According to HSE06+D3, ordered Mo0.75W0.25S3 (P4) (remark: doubtful: the cell and its end members may not have kept one structure) has an alloy formation enthalpy from the P4/ncc parent compounds WS3 and MoS3 of -1.267 meV/atom.